| Formula | Space group | Case | Theory | Remark | Result |
|---|---|---|---|---|---|
| amorphous Al$_{2}$O$_{3}$ surface with an OH density of 7.2 nm⁻² | - | reaction O-H* + AlMe2(OiPr) → O-AlMe2* + iPrOH (AlMe2(OiPr) = isopropoxodimethylaluminium) at a full inhibitor layer of (dimethylamino)trimethylsilane (bound by SiMe3(NMe2) + H* → SiC3H9* + C2H7N; 2.7 per nm²), 1.11 nm² supercell | r2SCAN+rVV10 | one patch of a glass that a learned potential made; the slab has a lower form | shorter active H-O distance in the transition state 1.22 Å; max of the two reacting H-O distances at the TS 1.26 Å; shorter active Al-O distance in the transition state 1.81 Å; max of the two reacting Al-O distances at the TS 1.96 Å |
| adlayer of TiCp on Al-terminated γ-TiAl(110) | - | surface cell area 1.37 nm² | optB88-vdW//rev-vdW-DF2 | not checked against measurements; at best metastable in rev-vdW-DF2; a forced packing, past saturation | integral formation energy per adsorbate at 5.8 nm⁻², Ti(s)/CH$_{4}$(g)/H$_{2}$(g) references 5.22 eV |
| rutile-type TiO$_{2}$–GeO$_{2}$ superlattice with (001) interfaces | - | 3 and 3 cation planes in turn, stress-free, space group Amm2 | r2SCAN+rVV10 | not checked against measurements | CN_eff(Ge) 6; Δr$_{max}$(Ge) from the ideal site 0.04 Å; Δr$_{max}$(O) from the ideal site 0.08 Å |
| Si(111) with every top Si atom bearing a single F | - | etch step (*Si)SiF3 + HF(g) → *SiH + SiF4(g) (HF breaking the last Si-Si back bond; once the site has reacted with 2 F2), 1.15 nm² surface cell | ωB97M-V//r2SCAN+rVV10 with a CCSD(T) cluster correction | not checked against measurements; an adsorbed atom starts beneath the surface | adsorption energy before reaction (negative if bound) -0.23 eV; net reaction energy including product desorption, relative to the separated reactants -2.00 eV; reaction energy to the adsorbed products, referenced to the separated reactants, excluding desorption -2.31 eV; desorption energy of the product molecule 0.30 eV |
| bare (110) face of molybdenum | - | reaction C4H10N* → C4H9* + HN* at a full inhibitor layer of butylamine (bound by BuNH2 → C4H10N* + ½ H2; 5.9 per nm²), 1.54 nm² supercell | transition-state theory on optB88-vdW//r2SCAN+rVV10 | r2SCAN+rVV10 missed its lab check on layers' densities and losses; the loss may only thin the layer; the product can fall back, so it assumes a further step that takes 1 s; the products may lie far above their lowest places; with estimated vibrations | common logarithm of the net per-site reaction rate in s⁻¹ at 150 °C, competition from other reactions ignored -1.3; common logarithm of the net per-site reaction rate in s⁻¹ at 250 °C, competition from other reactions ignored 1.4; common logarithm of the net per-site reaction rate in s⁻¹ at 350 °C, competition from other reactions ignored 1.7; common logarithm of the net per-site reaction rate in s⁻¹ at 450 °C, competition from other reactions ignored 1.5 |
| H-covered In0.5Ga0.5P(001)-2×2 | - | band of the bend of PH bonded to Ga, In and P (the higher in wavenumber of 2 such; one mode per cell) at the reacting site before the step PH3(g) + H* → PH2* + H2(g) (at a surface P atom; with one H on each dimer), 1.3 nm² cell | PBEsol | not checked against measurements | I$_{IR}$ per cell (E ⊥ surface) 0.1 km/mol |
| HfO$_{2}$ with the tetragonal P42/nmc structure | - | lattice-matched to the polar phase's (011) plane under +2% biaxial strain, in its own preferred orientation by energy | r²SCAN | the same calculation in r2SCAN+rVV10 missed its lab check; the tetragonal cell is distorted, and is tetragonal only on average | energy difference from the polar Pca2_1 film, E − E$_{film}$(Pca2_1) 68.9 meV per formula unit |
| a-InGaZnO$_{4}$ obtained at a quenching rate of 3 K ps⁻¹ | - | O atom (bonded to 2 In and 2 Ga; 2.75 Å from the defect) at interstitial H (charge -1; as H on metal; nearest metals Ga at 1.7 Å, Zn at 1.8 Å, Ga at 2.5 Å, In at 2.9 Å and In at 3.2 Å) | LAK on r2SCAN geometries | such values missed their lab check; a learned potential made the glass; usually not the lowest form at this charge | C_Q(¹⁷O) -0.98 MHz |
| clean β-Ga$_{2}$O$_{3}$(010) surface | - | O atom (in C5HF6O2; bonded to C; accepting an H bond from O) of reacted hexafluoroacetylacetone (enol) (split into C5HF6O2 (on Ga and O) and H (on O)), adsorbed at an areal density of 0.73/nm² | r2SCAN on r2SCAN+rVV10 geometries | the surface is metastable, as it has a lower form; other products may be lower | Bader charge on O in the ground state -1.16 e; Bader charge of O with the core hole (hole charge included) -0.69 e; gain in QTAIM electron population of the adsorbate due to the core hole (exaggerates the charge transfer) 0.30 |
| rock-salt MgO | - | chromium replacing magnesium, ground-state configuration in each charge state | r²SCAN | not checked against measurements | transition level ε(0/+) measured from the VBM 4.05 eV; pressure coefficient of the (+1/0) transition level relative to the valence band maximum 23 meV/GPa; pressure dependence of the (+1/0) level depth below E$_{C}$, d(E$_{C}$ − E$_{T}$)/dP 38 meV/GPa |
| Mg/Nb co-doped zinc-blende GaN (25% Mg and 12.5% Nb, as fractions of cation sites) | - | fully relaxed, single Ga$_{30}$Mg$_{12}$Nb$_{6}$N$_{48}$ SQS | r²SCAN | not checked against measurements | unit-cell parameter a 4.596 Å |
| amorphous SiO$_{2}$ surface with an OH density of 4.1 nm⁻² | - | reaction [C2H3O2]* + Ru(dmpd)2 → dmpd* + [C2H3O2]Ru(dmpd) (Ru(dmpd)2 = bis(2,4-dimethylpentadienyl)ruthenium) at a full inhibitor layer of acetic acid (bound by AcOH + OH* → C2H3O2* + H2O; 3.4 per nm²), 1.45 nm² supercell | r2SCAN+rVV10 | not checked against measurements; one patch of a glass that a learned potential made; the slab has a lower form | energy of the separated products relative to the separated reactants 1.72 eV |
| a-Si$_{3}$N$_{4}$ with 4.3 NH$_{2}$/nm² and 4.3 NH/nm² | - | MoCl5 adsorbed on a full inhibitor layer of octylphosphonic acid (bound by OctPO3H2 + NH2* → PC8H18O3* + NH3; 4.3 per nm²), supercell area 1.16 nm², p$_{gas}$ = 10 Pa | transition-state theory on optB88-vdW//r2SCAN+rVV10 | not checked against measurements; one patch of a glass that a learned potential made; the slab has a lower form; with estimated vibrations | log10(equilibrium coverage) of the molecularly adsorbed species at 400 °C, as a fraction of sites and with reactions neglected -8.2 |
| Al(N(CH$_{3}$)$_{2}$)(Me-amd) dissociation to Al(N(CH$_{3}$)$_{2}$) + Me-amd on RhAl(110) (Al/Rh-terminated, all species adsorbed) | - | Me-amd: N,N'-dimethylacetamidinate | r2SCAN+rVV10//rev-vdW-DF2 | this method puts whole depositions too far uphill | Δ$_{r}$E for separately adsorbed species 0.54 eV |
| gas-phase reaction HfCpCl3 + cyclo[OSiH2OSiH2] → Hf(OSiH2OSiH2Cl)CpCl2 | - | second reactant: a molecular model of a siloxane ring of two Si; surface modeled: silica | ωB97X-D3(BJ) | - | reaction entropy ΔS$_{r}$ (298 K, 1 bar) -156.7 J/(mol K); reaction zero-point energy change ΔE$_{ZPE}$ 2.9 kJ mol⁻¹ |
| Si$_{2}$N$_{2}$O | Cmc2$_{1}$ | vacancy on the oxygen sublattice paired with a vacancy on the silicon sublattice, charge -3, spin 1/2, about C1 symmetry, nucleus: Si with 3 N at 1.74 to 1.76 Å, with the most spin | PBEsol on HSE06 geometries | - | Voronoi atomic spin population ρ 0.651 electrons |
| fcc Ir | Fm-3m | Ta migration by the vacancy mechanism, path: the lowest for long-range travel, on Ir's site, paired with a vacancy of Ir | PBEsol | a rival form or path lies close; this method missed its lab check | lowest eigenvalue of the saddle-point elastic dipole tensor relative to the orientation-averaged ground state (positive for lattice expansion) -4.3 eV; ΔP$_{2}$ (ΔP$_{1}$ ≤ ΔP$_{2}$ ≤ ΔP$_{3}$), principal values of the saddle-point elastic dipole minus the orientation-averaged ground-state dipole, positive = expansive 6.3 eV; largest principal value of the saddle-point elastic dipole tensor relative to the orientationally averaged ground-state dipole tensor (positive for lattice expansion) 21.0 eV |
| the product complex of the gas-phase reaction Si(CH3)3(N(CH3)2) + HOSiH2OSiH2OH → Si(CH3)3(OSiH2OSiH2OH) + HN(CH3)2 | - | singlet; path: proton relay through the neighboring OH; second reactant: a molecular model of a pair of neighbouring silanols; surface modeled: silica | PW6B95-D3(BJ)//ωB97X-D3(BJ) | not checked against measurements | relative enthalpy at 298 K (vs. separated reactants) -128.0 kJ mol⁻¹ |
| an adlayer of CH3 on Cu(111) | - | 0.9 nm² cell | RPBE//rev-vdW-DF2 | - | average adsorption energy per adsorbate at a coverage of 1.1 nm⁻² (negative if bound) -1.06 eV; average adsorption energy per adsorbate at a coverage of 3.3 nm⁻² (negative if bound) -1.05 eV; average adsorption energy per adsorbate at a coverage of 4.4 nm⁻² (negative if bound) -1.04 eV; average adsorption energy per adsorbate at a coverage of 5.5 nm⁻² (negative if bound) -1.02 eV; average adsorption energy per adsorbate at a coverage of 6.7 nm⁻² (negative if bound) -0.99 eV; average adsorption energy per adsorbate at a coverage of 7.8 nm⁻² (negative if bound) -0.98 eV |
| amorphous phase of In-Ga-Zn-O with 1:3:6 cation stoichiometry | - | In atom (bonded to 4 O and 1 H; to 5 O without the defect; 1.92 Å from the defect) at an O vacancy holding one H (charge +1; as H on metal; the missing O was bonded to 1 In and 2 Zn; nearest metals Zn at 1.9 Å, In at 2.1 Å, Zn at 2.4 Å, Zn at 3.0 Å and Zn at 3.0 Å) | HSE06 on r2SCAN geometries | such values missed their lab check, which had only other elements; a learned potential made the glass | ¹¹⁵In quadrupolar coupling constant C_Q -322 MHz |
| hexafluorobutadiene adsorbed on Ge(100)-(2×1), with one H on each dimer atom | - | non-dissociative adsorption, θ = 0.78 nm⁻² | r2SCAN+rVV10 | at best metastable, as a reacted form is lower in r2SCAN+rVV10 | surface preparation energy (distortion to the adsorption geometry) 0.01 eV; adsorbate deformation energy 0.00 eV; adsorbate-surface interaction energy relative to the deformed fragments -0.36 eV; E$_{ads}$,nl (nonlocal dispersion part of the adsorption energy) -0.28 eV |
| amorphous oxide of In and Ga in the atomic ratio 1:1 | - | O atom (neighbours Ga at 1.89 Å (which has 4 O), In at 2.08 Å (4 O), In at 2.18 Å (5 O); 2.12 Å from the defect) at an O vacancy (charge +2; the missing O was bonded to 2 In and 1 Ga; nearest metals In at 2.2 Å, In at 2.4 Å, Ga at 2.8 Å, Ga at 3.1 Å and Ga at 3.4 Å) | r²SCAN | such values missed their lab check; a learned potential made the glass; includes a lasting rearrangement of the glass | C_Q(¹⁷O) 5.53 MHz; η$_{Q}$ 0.60 |
| gas-phase dissociation InCl(OMe) → InCl + OCH3 | - | - | PBE0-D3(BJ)//ωB97X-D3(BJ) | not checked against measurements | bond dissociation energy D_0 0.95 eV |
| p-OSG (SiCOH) with 2 CH3 per 3 Si (cell composition Si$_{27}$C$_{18}$O$_{45}$H$_{54}$) | - | reaction Si-CH3 + HCl → Si-Cl + CH4 of one molecule with one Si-CH3 bond, transition state of attack on Si (linked to 3 O, 1 C) with C leaving (linked to 3 H, 1 Si, at 110°/110°/112° to the bond), for one representative linkage of 1.83 Å | r2SCAN+rVV10 | the glass is a bond-switching model | net Bader charge of the silicon atom under attack 3.17 e; q$_{Bader}$(leaving C) -0.52 e; Bader charge of the chlorine from the molecule -0.67 e; q$_{Bader}$(transferred H) 0.18 e |